DFT results

We ran PET-OMat-S+D3(BJ) (machine-learned potential) on C₃H₅N₉ (space group P1̄) (+1% biaxial strain parallel to (001)) and found that its energy difference ΔE with respect to the unstrained lattice is 0.367 meV per atom and its average in-plane stress (σ_xx + σ_yy)/2 (tensile > 0) is 0.434 GPa.
We ran MACE-MPA-0 (machine-learned potential) on Ga₂B₂P₃Sb (space group R3m) ((0001) biaxial strain, ε_∥ = +4.5%, ε_⊥ = 0) and found that its energy difference ΔE with respect to the unstrained lattice is 48.39 meV per atom and its average in-plane stress (σ_xx + σ_yy)/2 (tensile > 0) is 8.553 GPa.
We ran PET-OMat-S (machine-learned potential) on ZrNa₂SeO₆ (space group R3̄) ((0001) biaxial strain, ε_∥ = +2%, ε_⊥ = 0) and found that its energy difference ΔE with respect to the unstrained lattice is 9.222 meV per atom and its average in-plane stress (σ_xx + σ_yy)/2 (tensile > 0) is 6.163 GPa.
We ran DFT (r2SCAN) on SiSn (space group P4₁22) (strained +3.6% in shear between [100] and [001]) and found that its energy difference ΔE with respect to the unstrained lattice is 5.291 meV per atom and its stress in shear is 1.685 GPa.
When Zn₂MgO₃ (space group P3m1) (under uniaxial strain of +1.2% in the [112̄0] direction) is calculated with rigid-ion Morse (force field), the energy difference ΔE with respect to the unstrained lattice is 0.480 meV per atom and the tension-positive uniaxial stress is 1.086 GPa.
When In6AlSb7 (space group R3m) (+1.5% uniaxial strain along [1-100]) is calculated with BEEF-vdW, the energy difference ΔE with respect to the unstrained lattice is 1.257 meV per atom and the tension-positive uniaxial stress is 0.750 GPa.
When Au₆LuY (space group Pmm2) (under uniaxial strain of +1.5% in the [001] direction) is calculated with PET-OMat-S (machine-learned potential), the energy difference ΔE with respect to the unstrained lattice is 1.376 meV per atom and the tension-positive uniaxial stress is 1.416 GPa.
We ran DFT (r2SCAN) on Ba2In5Al3 (space group P-4m2) (-0.75% biaxial strain in the (001) plane) and found that its energy difference ΔE with respect to the unstrained lattice is 0.918 meV per atom and its average in-plane stress (σ_xx + σ_yy)/2 (tensile > 0) is -0.649 GPa.
We ran MACE-MPA-0 (machine-learned potential) on hematite (Fe₂O₃) (strained +1.12% in shear between [112̄0] and [0001]) and found that its energy difference ΔE with respect to the unstrained lattice is 0.281 meV per atom and its stress in shear is 0.732 GPa.
We ran MACE-MPA-0 (machine-learned potential) on Ti₂Si₂O₇ (space group C2/m) ([010] axis strained by +2.25%, remaining dimensions unchanged) and found that its energy difference ΔE with respect to the unstrained lattice is 3.946 meV per atom and its tension-positive uniaxial stress is 4.965 GPa.
We ran rSCAN on NaBrF2 (space group R-3m) (-3.6% biaxial strain in the (0001) plane) and found that its energy difference ΔE with respect to the unstrained lattice is 8.915 meV per atom and its average in-plane stress (σ_xx + σ_yy)/2 (tensile > 0) is -1.934 GPa.
We ran MACE-MPA-0+D3(BJ) (machine-learned potential) on YBrClI (space group P-1) (+1% uniaxial strain along [010]) and found that its energy difference ΔE with respect to the unstrained lattice is 0.453 meV per atom and its tension-positive uniaxial stress is 0.478 GPa.
We ran OFR2 on Pd₆TiSc (space group P4/mmm) (+2% biaxial strain parallel to (001)) and found that its energy difference ΔE with respect to the unstrained lattice is 6.653 meV per atom and its average in-plane stress (σ_xx + σ_yy)/2 (tensile > 0) is 3.874 GPa.
When TaMo₂TiSi₄ (space group Pmm2) (+2.4% biaxial strain parallel to (100)) is calculated with DFT-PBEsol (remark: doubtful), the energy difference ΔE with respect to the unstrained lattice is 13.96 meV per atom.
When Ga₂Co₂Ge (space group P3̄m1) (-2% biaxial strain parallel to (0001)) is calculated with DFT (r2SCAN) (remark: doubtful), the energy difference ΔE with respect to the unstrained lattice is 11.81 meV per atom.
We ran PET-OMAD-S (machine-learned potential) on Zr4N5 (space group I4/m) (+1.6% biaxial strain in the (001) plane) and found that its energy difference ΔE with respect to the unstrained lattice is 5.129 meV per atom and its average in-plane stress (σ_xx + σ_yy)/2 (tensile > 0) is 3.577 GPa.
When α-cristobalite GeO₂ (space group P4₁2₁2) ([110] axis strained by -2.4%, remaining dimensions unchanged) is calculated with MACE-MPA-0 (machine-learned potential), the energy difference ΔE with respect to the unstrained lattice is 1.184 meV per atom and the tension-positive uniaxial stress is -1.009 GPa.
When LuY₃La₂O₉ (space group P3m1) (-0.8% biaxial strain parallel to (101̄0)) is calculated with DFT-PBEsol, the energy difference ΔE with respect to the unstrained lattice is 0.649 meV per atom and the average in-plane stress (σ_xx + σ_yy)/2 (tensile > 0) is -0.820 GPa.
When Hg₂CdS₂Se (space group R3m) (-1.5% biaxial strain parallel to (0001)) is calculated with DFT-PBEsol, the energy difference ΔE with respect to the unstrained lattice is 3.620 meV per atom and the average in-plane stress (σ_xx + σ_yy)/2 (tensile > 0) is -1.399 GPa.
We ran EAM (force field) on Ni₃Pd₂Co₂ (space group Cm) (strained +3% in shear between [010] and [100]) and found that its energy difference ΔE with respect to the unstrained lattice is 2.945 meV per atom and its stress in shear is 2.565 GPa.
We ran DFT-PBEsol on SnIn₂Pd₃Cu₃Sb (space group Pm) (+1% biaxial strain parallel to (001)) (remark: doubtful) and found that its energy difference ΔE with respect to the unstrained lattice is 1.854 meV per atom.
When ULi₆O₆ (space group R3̄m) (+2% biaxial strain parallel to (0001)) is calculated with PET-MAD-S 1.6 (machine-learned potential), the energy difference ΔE with respect to the unstrained lattice is 5.132 meV per atom and the average in-plane stress (σ_xx + σ_yy)/2 (tensile > 0) is 3.485 GPa.
When Ti₃Te₄ (space group R3̄) (+1% biaxial strain parallel to (0001)) is calculated with PET-OMat-S (machine-learned potential), the energy difference ΔE with respect to the unstrained lattice is 0.803 meV per atom and the average in-plane stress (σ_xx + σ_yy)/2 (tensile > 0) is 0.433 GPa.
When Al₃PdRh₂Hf₃ (space group P6̄2m) ((0001) biaxial strain, ε_∥ = -3%, ε_⊥ = 0) is calculated with PET-OMat-S (machine-learned potential), the energy difference ΔE with respect to the unstrained lattice is 31.66 meV per atom and the average in-plane stress (σ_xx + σ_yy)/2 (tensile > 0) is -10.65 GPa.
When Al₃NiCoIrZr₃ (space group P6̄) ((0001) biaxial strain, ε_∥ = +3.6%, ε_⊥ = 0) is calculated with DFT (r2SCAN) (remark: doubtful), the energy difference ΔE with respect to the unstrained lattice is 41.51 meV per atom.
We ran PET-OMat-S (machine-learned potential) on Si₃Ge₆C (space group R3m) ([0001] axis strained by +2%, remaining dimensions unchanged) and found that its energy difference ΔE with respect to the unstrained lattice is 4.124 meV per atom and its tension-positive uniaxial stress is 3.200 GPa.
We ran PET-OMat-S (machine-learned potential) on AlInB8P6Sb4 (space group Pm) (+2% uniaxial strain along [010], other dimensions held) and found that its energy difference ΔE with respect to the unstrained lattice is 3.775 meV per atom and its tension-positive uniaxial stress is 3.639 GPa.
We ran PET-OMAD-S (machine-learned potential) on D019 Ti3Sn (space group P63/mmc) (+2% biaxial strain in the (0001) plane) and found that its energy difference ΔE with respect to the unstrained lattice is 9.309 meV per atom and its average in-plane stress (σ_xx + σ_yy)/2 (tensile > 0) is 4.049 GPa.
When M-type TaLuO₄ (space group C2/c) (+0.5% biaxial strain parallel to (001)) is calculated with PET-OMat-S (machine-learned potential), the energy difference ΔE with respect to the unstrained lattice is 0.434 meV per atom and the average in-plane stress (σ_xx + σ_yy)/2 (tensile > 0) is 1.184 GPa.
We ran DFT-PBEsol on Au₄Li₃NaBr₈ (space group R3̄m) (-1.2% biaxial strain parallel to (0001)) and found that its energy difference ΔE with respect to the unstrained lattice is 0.578 meV per atom and its average in-plane stress (σ_xx + σ_yy)/2 (tensile > 0) is -0.247 GPa.
We ran DFT (r2SCAN) on SnAg₂MgSe₄ (space group I4̄2m) ((110) biaxial strain, ε_∥ = +1.5%, ε_⊥ = 0) and found that its energy difference ΔE with respect to the unstrained lattice is 4.051 meV per atom and its average in-plane stress (σ_xx + σ_yy)/2 (tensile > 0) is 1.575 GPa.
When Mn₃Ta₅ (space group P4/mmm) (under uniaxial strain of +1.5% in the [001] direction) is calculated with MACE-MPA-0 (machine-learned potential), the energy difference ΔE with respect to the unstrained lattice is 2.945 meV per atom and the tension-positive uniaxial stress is 4.009 GPa.